excess boron atom in a-Ti42Si8N50, in one cell, at the highest saddle of the easiest endless path, with nearby atoms N 1.50, N 1.52, Ti 2.13, Ti 2.13, Ti 2.27, Ti 2.34, Ti 2.47, Ti 2.65 Å away, without zero-point energy by RPBE on rescaled r²SCAN geometries (remark: not checked against measurements; a most stable site has a host atom moved to another place, and a lower one may have been missed; for H in metallic glasses such barriers are mostly above the measured ones; a learned potential made the glass) => Ea,diff 2.79 eV
excess argon atom in a-Ti35Al15N50, mean across simulation boxes, uncorrected for zero-point motion by RPBE on rescaled r²SCAN geometries (remark: not checked against measurements; a site's energy may be too low, if the glass itself settled; a cell of the glass isn't fully settled; the settled glass's own saddles weren't calculated, which makes the barrier unsure; a most stable site has a host atom moved to another place, and a lower one may have been missed; an unconverged hop may be higher; the glass itself settled at a site, which makes this unsure; for H in metallic glasses such barriers are mostly above the measured ones; a learned potential made the glass) => Ea,diff 4.56 eV
excess oxygen atom in a-Ti38B25N37, ZPE-uncorrected, 1.82, 1.85 and 1.91 Å from nearby titanium atoms, at the highest TS of one cell's lowest-barrier percolating path by PBEsol on rescaled r²SCAN geometries (remark: not checked against measurements; a most stable site has a host atom moved to another place, and a lower one may have been missed; for H in metallic glasses such barriers are mostly above the measured ones; a learned potential made the glass) => Ea,diff 4.01 eV
excess bromine atom in a-Ti37Al27C36, mean across simulation boxes, uncorrected for zero-point motion by RPBE on rescaled r²SCAN geometries (remark: not checked against measurements; a most stable site has a host atom moved to another place, and a lower one may have been missed; a site's energy may be too low, if the glass itself settled; the chain of hops may not join up in DFT; the glass itself settled at a site, which makes this unsure; for H in metallic glasses such barriers are mostly above the measured ones; a learned potential made the glass) => Ea,diff 3.08 eV
excess boron atom in a-Ti60Ni40, mean across simulation boxes, uncorrected for zero-point motion by r2SCAN (remark: not checked against measurements; a site's energy may be too low, if the glass itself settled; a most stable site has a host atom moved to another place, and a lower one may have been missed; the chain of hops may not join up in DFT; a learned potential made the glass) => Ea,diff 1.74 eV
excess argon atom in a-TiN, mean across simulation boxes, uncorrected for zero-point motion by RPBE on rescaled r²SCAN geometries (remark: not checked against measurements; the glass itself settled at a site, which makes this unsure; a most stable site has a host atom moved to another place, and a lower one may have been missed; leaves out a cell with no converged saddle; for H in metallic glasses such barriers are mostly above the measured ones; a learned potential made the glass) => Ea,diff 4.91 eV
an extra S atom in amorphous Ta4N5, in one cell, at the highest saddle of the easiest endless path, with nearby atoms N 1.60, Ta 2.45, Ta 2.47, Ta 2.66, Ta 2.92, Ta 3.12 Å away, without zero-point energy by r2SCAN (remark: not checked against measurements; a site's energy may be too low, if the glass itself settled; a most stable site has a host atom moved to another place, and a lower one may have been missed; for H in metallic glasses such barriers are mostly above the measured ones; a learned potential made the glass) => Ea,diff 4.92 eV
an extra Cl atom in amorphous Ta4N5, in one cell, at the highest saddle of the easiest endless path, with nearby atoms Ta 2.47, N 2.53, N 2.55, Ta 2.55, N 2.58, Ta 2.60, Ta 2.78, N 2.81, Ta 2.81, Ta 2.96 Å away, without zero-point energy by RPBE on rescaled r²SCAN geometries (remark: not checked against measurements; a most stable site has a host atom moved to another place, and a lower one may have been missed; an unconverged hop may be higher; for H in metallic glasses such barriers are mostly above the measured ones; a learned potential made the glass) => Ea,diff 3.34 eV
excess oxygen atom in a-Ta36Si14N50, one cell, migration-limiting saddle on the easiest endless route, neighbours Si 1.67 Å, Ta 2.02 Å, Ta 2.08 Å, zero-point energy not included by PBEsol on rescaled r²SCAN geometries (remark: not checked against measurements; a most stable site has a host atom moved to another place, and a lower one may have been missed; one hop may have a higher saddle; the chain of hops may not join up in DFT; for H in metallic glasses such barriers are mostly above the measured ones; a learned potential made the glass) => Ea,diff 2.31 eV
an extra B atom in amorphous Ti35Si22N43, mean over cells, without zero-point energy by RPBE on rescaled r²SCAN geometries (remark: not checked against measurements; a most stable site has a host atom moved to another place, and a lower one may have been missed; an unconverged hop may be higher; for H in metallic glasses such barriers are mostly above the measured ones; a learned potential made the glass) => Ea,diff 2.04 eV
excess sulfur atom in a-WSi2, one simulation cell, top saddle of the lowest-energy percolating diffusion path, with Si at 2.11 Å, Si at 2.13 Å and W at 2.31 Å, ZPE neglected by PBEsol on rescaled r²SCAN geometries (remark: not checked against measurements; a most stable site has a host atom moved to another place, and a lower one may have been missed; for H in metallic glasses such barriers are mostly above the measured ones; a learned potential made the glass) => Ea,diff 3.32 eV
excess argon atom in a-Ti37Al27C36, in one cell, at the highest saddle of the easiest endless path, with nearby atoms Al 2.55, Al 2.60, Al 2.65, Al 2.85, Al 3.07, Al 3.11, Al 3.22, Ti 3.45, Ti 3.56 Å away, without zero-point energy by PBEsol on rescaled r²SCAN geometries (remark: not checked against measurements; a site's energy may be too low, if the glass itself settled; a most stable site has a host atom moved to another place, and a lower one may have been missed; for H in metallic glasses such barriers are mostly above the measured ones; a learned potential made the glass) => Ea,diff 2.70 eV
excess carbon atom in a-Ta4N, one cell, maximum saddle on the easiest long-range path, surrounding Ta at 2.01, 2.02, 2.11, 2.20 Å, zero-point energy excluded by RPBE on rescaled r²SCAN geometries (remark: not checked against measurements; a cell of the glass isn't fully settled; the settled glass's own saddles weren't calculated, which makes the barrier unsure; a most stable site has a host atom moved to another place, and a lower one may have been missed; for H in metallic glasses such barriers are mostly above the measured ones; a learned potential made the glass) => Ea,diff 2.18 eV
an extra C atom in amorphous Ta50N32O18, in one cell, at the highest saddle of the easiest endless path, with nearby atoms Ta 2.02, Ta 2.03, Ta 2.16, Ta 2.20 Å away, without zero-point energy by PBEsol on rescaled r²SCAN geometries (remark: not checked against measurements; a cell of the glass isn't fully settled; the settled glass's own saddles weren't calculated, which makes the barrier unsure; a most stable site has a host atom moved to another place, and a lower one may have been missed; for H in metallic glasses such barriers are mostly above the measured ones; a learned potential made the glass) => Ea,diff 3.31 eV
excess chlorine atom in a-TiN, mean across simulation boxes, uncorrected for zero-point motion by PBEsol on rescaled r²SCAN geometries (remark: not checked against measurements; the glass itself settled at a site, which makes this unsure; a most stable site has a host atom moved to another place, and a lower one may have been missed; one hop may have a higher saddle; an unconverged hop may be higher; a site's energy may be too low, if the glass itself settled; the chain of hops may not join up in DFT; for H in metallic glasses such barriers are mostly above the measured ones; a learned potential made the glass) => Ea,diff 4.05 eV
excess fluorine atom in a-Mo2C, in one cell, at the highest saddle of the easiest endless path, with nearby atoms Mo 2.04, Mo 2.06, Mo 2.24, Mo 2.36, Mo 2.49 Å away, without zero-point energy by PBEsol on rescaled r²SCAN geometries (remark: not checked against measurements; a site's energy may be too low, if the glass itself settled; a most stable site has a host atom moved to another place, and a lower one may have been missed; an unconverged hop may be higher; for H in metallic glasses such barriers are mostly above the measured ones; a learned potential made the glass) => Ea,diff 1.99 eV
an extra He atom in amorphous WSi2, in one cell, at the highest saddle of the easiest endless path, with nearby atoms W 1.81, Si 2.23, W 2.38 Å away, without zero-point energy by r2SCAN (remark: not checked against measurements; a most stable site has a host atom moved to another place, and a lower one may have been missed; for H in metallic glasses such barriers are mostly above the measured ones; a learned potential made the glass) => Ea,diff 2.51 eV
excess oxygen atom in a-Mo36Si18N46, mean across simulation boxes, uncorrected for zero-point motion by RPBE on rescaled r²SCAN geometries (remark: not checked against measurements; the glass itself settled at a saddle, which makes this unsure; a most stable site has a host atom moved to another place, and a lower one may have been missed; for H in metallic glasses such barriers are mostly above the measured ones; a learned potential made the glass) => Ea,diff 2.93 eV